| formula | symmetry | system | theory | result |
|---|---|---|---|---|
| wurtzite gallium nitride | P6₃mc | Mn_Ga–Fᵢ center, charge 0, spin 3/2, about Cs symmetry, nucleus: Ga with 4 N at 1.93 to 1.96 Å, 3.19 Å from the atom with the most spin, mean of 2 alike | r2SCAN on HSE06 geometries | ⁶⁹Ga quadrupole coupling constant 6.74 MHz; integrated spin magnetization in the atom's Voronoi volume 0.004 electrons |
| rhombohedral bismuth selenide | R3̄m | Ca_Bi | HSE06 hybrid DFT | nearest-neighbor Ca-Se distance (charge state -1) 2.93 Å; Ca dopant offset from the lattice site at q = -1 0.09 Å |